{"compound": "wurtzite GaN", "space_group": "P63mc", "system": "Ca on Ga's site next to Mg on Ga's site, charge 0, spin 1, about C1 symmetry, nucleus: Ga with 4 N at 1.92 to 1.95 Å, 1.93 Å from the atom with the most spin", "method": "DD-PBE0 on HSE06 geometries", "Voronoi spin population of the atom [electrons]": -0.006}
{"compound": "sapphire (Al2O3)", "system": "pair made of a substitutional C impurity at the O site and a substitutional Si impurity at the Al site (C(O)–Si(Al)), charge +1, spin 1, about C1 symmetry, nucleus: Si with 5 O at 1.78 to 1.92 Å and 1 C at 1.83 Å, part of the defect, 1.83 Å from the atom with the most spin", "method": "PBEsol on HSE06 geometries", "Voronoi spin population of the atom [electrons]": 0.009}
{"compound": "beta-Si3N4", "system": "pair made of a substitutional Ge impurity at the Si site and a substitutional P impurity at the Si site (Ge(Si)–P(Si)), charge 0, spin 1/2, about C1 symmetry, nucleus: Si with 4 N at 1.72 to 1.74 Å, 5.93 Å from the atom with the most spin", "method": "r2SCAN on HSE06 geometries", "remark": "this charge is never the stable one", "Voronoi spin population of the atom [electrons]": 0.011}
{"compound": "monoclinic Ga2O3", "system": "pair made of a substitutional Fe impurity at the Ga site and a Li interstitial defect (Fe(Ga)–Li(i)), charge +1, spin 5/2, on the Ga site with 6 O at a mean 2.00 Å, about C1 symmetry, nucleus: Fe with 6 O at 1.94 to 2.15 Å, part of the defect and with the most spin", "method": "r2SCAN on HSE06 geometries", "Voronoi spin population of the atom [electrons]": 4.206}
{"compound": "monoclinic HfO2", "space_group": "P21/c", "system": "N on O's site next to Sr on Hf's site, charge +2, spin 1/2, on the O site with 3 Hf at a mean 2.08 Å, about C1 symmetry, nucleus: Hf with 7 O at 2.03 to 2.36 Å, 3.24 Å from the atom with the most spin", "method": "DD-PBE0 on HSE06 geometries", "Voronoi spin population of the atom [electrons]": 0.010}
{"compound": "zinc-blende GaP", "space_group": "F-43m", "system": "Ga on P's site, charge +1, spin 3/2, about Td symmetry, nucleus: Ga with 4 P at 2.35 to 2.37 Å, 5.97 Å from the atom with the most spin, mean of 12 alike", "method": "r2SCAN on HSE06 geometries", "remark": "the ground state is unsure", "Voronoi spin population of the atom [electrons]": 0.017}
{"compound": "hexagonal La2O3", "space_group": "P-3m1", "system": "N on O's site next to Sr on La's site, charge +3, spin 1/2, on the O site with 4 La at a mean 2.39 Å, about C1 symmetry, nucleus: La with 6 O at 2.34 to 2.64 Å and 1 N at 3.29 Å, 3.29 Å from the atom with the most spin", "method": "HSE06", "Voronoi spin population of the atom [electrons]": 0.004, "p contribution to the site's PAW-sphere spin magnetisation [electrons]": 0.001, "d-orbital spin population in the atom's PAW sphere [electrons]": 0.001}
{"compound": "hafnon (HfSiO4)", "system": "substitutional Sb impurity at the Hf site (Sb(Hf)), charge 0, spin 1/2, about D2d symmetry, nucleus: Hf with 8 O at 2.11 to 2.26 Å, 6.59 Å from the atom with the most spin, mean of 4 alike", "method": "HSE06", "remark": "this charge is never the stable one", "Voronoi spin population of the atom [electrons]": 0.001, "d-orbital spin population in the atom's PAW sphere [electrons]": 0.001}
{"compound": "diamond-cubic Ge", "space_group": "Fd-3m", "system": "C on Ge's site next to interstitial H, at the measured lattice, charge 0, spin 1/2, about C3v symmetry, nucleus: Ge with 4 Ge at 2.41 to 2.45 Å, 2.41 Å from the atom with the most spin, mean of 3 alike", "method": "DD-PBE0 on HSE06 geometries", "Voronoi spin population of the atom [electrons]": 0.024}
{"compound": "monoclinic ZrO2", "space_group": "P21/c", "system": "Pt on Zr's site, charge +2, spin 1, about C1 symmetry, nucleus: Pt with 6 O at 1.93 to 1.98 Å, part of the defect, 1.96 Å from the atom with the most spin", "method": "DD-PBE0 on HSE06 geometries", "remark": "a lower, rearranged state exists", "Voronoi spin population of the atom [electrons]": 0.556}
{"compound": "4H-SiC", "space_group": "P63mc, No. 186", "system": "substitutional Be impurity at the C site (Be(C)), 4H polytype, charge +3, spin 1/2, on the quasi-cubic site of C, about C1 symmetry, nucleus: C with 1 Be at 1.83 Å and 4 Si at 1.89 to 1.95 Å, 4.94 Å from the atom with the most spin", "method": "r2SCAN on HSE06 geometries", "Voronoi spin population of the atom [electrons]": 0.069}
{"compound": "cubic diamond (C)", "system": "pair made of Al at a substitutional site and Sn at a substitutional site (Al(C)–Sn(C)), charge 0, spin 1/2, about Cs symmetry, nucleus: Sn with 6 C at 1.95 to 2.42 Å and 1 Al at 2.32 Å, part of the defect, 2.13 Å from the atom with the most spin", "method": "PBEsol on HSE06 geometries", "Voronoi spin population of the atom [electrons]": 0.022}
{"compound": "alpha-quartz SiO2", "space_group": "P3221", "system": "P on Si's site next to Zr on Si's site, charge 0, spin 1/2, about C1 symmetry, nucleus: P with 4 O at 1.58 to 1.73 Å, part of the defect and with the most spin", "method": "r2SCAN on HSE06 geometries", "remark": "this charge is never the stable one", "Voronoi spin population of the atom [electrons]": 0.554}
{"compound": "zinc-blende Si0.5Ge0.5", "system": "Co interstitial defect (Co(i)), an ordered alloy, charge 0, spin 3/2, about Td symmetry, nucleus: Ge with 4 Si at 2.40 to 2.41 Å, 4.86 Å from the atom with the most spin, mean of 4 alike", "method": "r2SCAN on HSE06 geometries", "Voronoi spin population of the atom [electrons]": 0.017}
{"compound": "InP", "system": "pair made of a substitutional C impurity at the P site and a substitutional C impurity at the P site (C(P)–C(P)), charge +1, spin 1/2, about Cs symmetry, nucleus: In with 3 P at 2.55 to 2.60 Å, with the most spin, mean of 2 alike", "method": "PBEsol on HSE06 geometries", "remark": "this charge is never the stable one", "Voronoi spin population of the atom [electrons]": 0.148}
{"compound": "diamond cubic Si", "space_group": "Fd-3m", "system": "Pt on Si's site next to interstitial Li, charge 0, spin 1/2, about C1 symmetry, nucleus: Si with 1 Pt at 2.34 Å, 3 Si at 2.37 to 2.38 Å and 1 Li at 2.66 Å, 2.34 Å from the atom with the most spin", "method": "HSE06", "remark": "the ground state is unsure", "Voronoi spin population of the atom [electrons]": 0.006, "s-projected spin magnetization within the atom's PAW sphere [electrons]": -0.003, "p contribution to the site's PAW-sphere spin magnetisation [electrons]": -0.007, "d-orbital spin population in the atom's PAW sphere [electrons]": 0.005}